{"compound": "SrTiF6", "space_group": "Fm-3m", "system": "(110) surface, 9.1 Å film", "method": "r2SCAN", "ionisation energy [eV]": 8.34}
{"compound": "Bi₂Sb₂Se₃Te₃", "system": "neutral antisite antimony on the tellurium sublattice (3-fold site) in a sheet, cell size N_atoms = 20", "method": "HISS", "remark": "doubtful", "ionisation energy [eV]": 5.55}
{"compound": "In₆TeS₂Se₃", "space_group": "Cm", "system": "freestanding sheet, number of layers: 2", "method": "SG4", "remark": "doubtful", "ionisation energy [eV]": 5.38}
{"compound": "ZrS2I2", "space_group": "C2/m", "system": "sheet, 2 layers", "method": "HSE06+D3", "ionisation energy [eV]": 6.66}
{"compound": "Sr₂ScO₃F", "space_group": "P4/nmm", "system": "(100) surface, 8.0 Å thick", "method": "r²SCAN+D3(BJ)-ATM", "ionisation energy [eV]": 4.75}
{"compound": "CdZnSSe", "space_group": "Pmn21", "system": "(100) surface, 8.1 Å film", "method": "r²SCAN+D4", "ionisation energy [eV]": 6.22}
{"compound": "HgSbTeI", "space_group": "Cm", "system": "(010) surface, 8.5 Å film", "method": "revTPSS", "ionisation energy [eV]": 5.12}
{"compound": "fergusonite LuNbO4", "space_group": "C2/c", "system": "(010) surface, 10.8 Å film", "method": "r2SCAN", "ionisation energy [eV]": 7.49}
{"compound": "TiCo₂NiSi₂", "space_group": "Pmn2₁", "system": "(100) surface, 3.6 Å thick", "method": "r2SCAN", "ionisation energy [eV]": 3.94}
{"compound": "HfNH", "space_group": "F-43m", "system": "(110) surface, 8.7 Å film", "method": "r2SCAN", "ionisation energy [eV]": 4.68}
{"compound": "Ba₃MgGe₂", "space_group": "Ibam", "system": "(010) surface, 7.7 Å thick", "method": "HSE12+SOC", "ionisation energy [eV]": 2.01}
{"compound": "BaCaAu2As2", "space_group": "P-3m1", "system": "(11-20) surface, 4.5 Å film", "method": "HSE06", "ionisation energy [eV]": 3.86}
{"compound": "Ca2GeS4", "space_group": "Fddd", "system": "(001) surface, 3.8 Å film", "method": "r2SCAN", "ionisation energy [eV]": 6.17}
{"compound": "ordered Sn₀.₂₅Si₀.₇₅", "space_group": "Pmmn", "system": "(100) surface, 12.1 Å layer with hydrogen surface passivation", "method": "r2SCAN", "ionisation energy [eV]": 4.79}
{"compound": "Mg₂Al₂Se₅", "space_group": "P-3m1", "system": "freestanding sheet, number of layers: 2", "method": "HSE12s", "ionisation energy [eV]": 5.52}
{"compound": "Ti2PdS6", "space_group": "P-1", "system": "sheet, 3 layers", "method": "r²SCAN+D3(BJ)", "ionisation energy [eV]": 5.84}